Simulation summary

When the (311) surface of pyrite-type PbO2 (Pa-3) is calculated with DFT-r2SCAN, the surface energy is 0.85 J/m2.